Computed values

## BiRh2AsS2 [No. 4]
PBEsol+U results
calculated minimum direct band gap: 0.945 eV

## Ge2Bi2Se5, sheet
GW (G₀W₀@r2SCAN) results
calculated band gap E_g: 0.99 eV

## GaPt6Sc [No. 123]
SevenNet-l3i5 (machine-learned potential) results
Hill shear modulus: 63.52 GPa
aggregate Young's modulus Y (VRH): 172.3 GPa
single-crystal elastic constant C11: 267.1 GPa
single-crystal elastic constant C12: 169.3 GPa
single-crystal elastic constant C13: 162.2 GPa
single-crystal elastic constant C33: 278.9 GPa

## GaTi2N MAX phase, ε = +2.25% along [0001], all other strain components zero
HSE results
calculated band gap E_g: 0.00 eV

## VHfO4 [No. 129]
SevenNet-0 (machine-learned potential) results
mean atomic volume: 10.1 Å3/atom

## AlWS4 [No. 47]
GGA-PBEsol results
formation energy: -0.58 eV per atom

## Ni3CoSe4 [No. 215]
MACE-MPA-0 (machine-learned potential) results
bulk modulus K: 39 GPa

## vanadium(IV) oxide [No. 14]
revTPSS results
electronic density of states near the Fermi level (within about 0.4 eV): 0.366 states/eV per atom
spin polarisation of the electronic states near the Fermi level: 98.92 %
largest single-site spin moment (m_max): 1.030 μ_B